Simulation summary

When rhombohedral Li2TlBiBr6 in R-3, no. 148 is calculated with r2SCAN+rVV10, the theoretical Eg^dir (with SOC) is 2.10 eV.